r2SCAN run on (001)-oriented monoclinic Ti3Ru3PtAu surface (space group P2/m, monoclinic), slab: large finished: E_ads(H) from r2SCAN = -0.15 eV, r2SCAN Ead(OH) = 0.62 eV, ΔE(H*) − ΔE(OH*) computed with r2SCAN = -0.77 eV